Q: What does r2SCAN give for epsilon1-Cu₃Ge?
A: The dip position in the reflection spectrum is 650 nm and the dip reflectance is 49 %.

Task: estimate the r2SCAN result for CaAgSi2 (Pnma).
Answer: dip position in the reflection spectrum 510 nm and dip reflectance 39 %

Q: What does r2SCAN give for ZrCo₂Zn (Fm3̄m)?
A: The dip position in the reflection spectrum is 550 nm and the dip reflectance is 50 %.

Q: What does r2SCAN give for Sc₂GaAl₃ (Pmm2)?
A: The dip position in the reflection spectrum is 540 nm and the dip reflectance is 49 %.

Task: estimate the r2SCAN result for RaGa₂ (P6/mmm).
Answer: dip position in the reflection spectrum 630 nm and dip reflectance 33 %

Task: estimate the r2SCAN result for ErCu₄Ag (F4̄3m).
Answer: dip position in the reflection spectrum 740 nm and dip reflectance 47 %

Task: estimate the r2SCAN result for ScNbFe2 (Fm-3m).
Answer: dip position in the reflection spectrum 480 nm and dip reflectance 52 %

Task: estimate the r2SCAN+rVV10 result for Y₂Fe (I4/mmm).
Answer: dip position in the reflection spectrum 390 nm and dip reflectance 40 %

Q: What does r2SCAN give for TaRuAs (P-6m2)?
A: The dip position in the reflection spectrum is 610 nm and the dip reflectance is 52 %.

Q: What does r2SCAN give for VNi₄Pt (F4̄3m)?
A: The dip position in the reflection spectrum is 400 nm and the dip reflectance is 60 %.

Q: What does r2SCAN give for Ca₃In₂Ga (P3̄m1)?
A: The dip position in the reflection spectrum is 490 nm and the dip reflectance is 47 %.

Task: estimate the r2SCAN result for Sr2Au3In6 (P-62m).
Answer: dip position in the reflection spectrum 440 nm and dip reflectance 58 %

Task: estimate the r2SCAN result for ScPd₉Ga₂ (P4/mmm).
Answer: dip position in the reflection spectrum 650 nm and dip reflectance 55 %

Task: estimate the r2SCAN result for Mg2NiAs2 (P63/mmc).
Answer: dip position in the reflection spectrum 530 nm and dip reflectance 39 %

Q: What does r2SCAN give for Ti₃TaRh₄ (Pmma)?
A: The dip position in the reflection spectrum is 480 nm and the dip reflectance is 48 %.

Task: estimate the r2SCAN result for ScRu2RhGa4 (R-3m).
Answer: dip position in the reflection spectrum 580 nm and dip reflectance 49 %